First-principles data

Sn₂WO₅ in C2/m
functional: an independent-particle absorption spectrum (r²SCAN, shifted to HSE06's gap)
refractive-index anisotropy at 589 nm: 0.156
refractive index n (λ = 589 nm): 2.26
calculated offset of the absorption edge above E_g: 0.64 eV

InCrF₄ in P4/mmm
functional: r²SCAN
electron density-of-states effective mass: 2.86 mₑ
effective electron mass m_n* in the direction of lowest mass: 0.75 mₑ
energy separation to the next conduction band at the CBM: 0.75 eV
hole density-of-states effective mass: 5.04 mₑ
minimum eigenvalue of the hole effective-mass tensor: 2.65 mₑ
effective hole mass m_h* along the direction of largest mass: 4.09 mₑ

Zr2TiTc2 in I4/mmm
functional: PBEsol with the coupling to phonons
electronic specific heat coefficient γ: 24.96 mJ/(mol K²)

bismuth niobate in P1̄, temperature: 300
functional: r²SCAN
highest principal lattice thermal conductivity (LTC) at 300 K from an r2SCAN phonon BTE calculation: 2.09 W/m-K
isotopically pure average lattice thermal conductivity at 300 K (r2SCAN, BTE): 1.87 W/m-K
r2SCAN BTE 4ph share of heat-carrying phonon scattering at T = 300 K: 11 %
mean free path above which phonons carry half of the heat at 300 K (Boltzmann transport, r²SCAN): 13.1 nm

KMgPO4 in Pna21
functional: r²SCAN+rVV10
D_calc: 2.60 g/cm^3
signed distance to the hull of all other phases (positive above): 12 meV/atom
E_coh per atom: 5.27 eV per atom

Ba₅SrC₁₂O₁₂N₁₂ in P1̄
functional: r²SCAN+rVV10
heat of formation: -1.41 eV per atom

TlVO₂(SeO₃) in Pna2₁
functional: r²SCAN
mean atomic volume: 15.3 Å^3/atom

LaRhSb in Pnma
functional: PBEsol, at 300 K with vibrations
mean atomic volume at T = 300 K from the PBEsol functional with lattice vibrations: 22.89 Å^3/atom

NaSrAlWO6 in F-43m
functional: r²SCAN+rVV10
D_calc: 6.28 g/cm^3
signed distance to the hull of all other phases (positive above): 6 meV/atom
E_coh per atom: 6.12 eV per atom

TlAsS2 in R-3m
functional: HSE06
calculated minimum direct band gap: 0.82 eV
measured: TlAsS2 (lorandite, P21/c): band gap = 1.8 eV

BiSbTeS2 in R3m
functional: r²SCAN+rVV10
lowest optical phonon frequency at Γ: 40 cm^-1
highest Γ-point phonon frequency including LO–TO splitting: 249 cm^-1
mean polar phonon frequency: 95 cm^-1

AcGeS in P4/nmm
functional: r²SCAN+rVV10
D_calc: 6.96 g/cm^3
E_coh per atom: 5.18 eV per atom
total DOS at the Fermi energy: 0.431 per eV per atom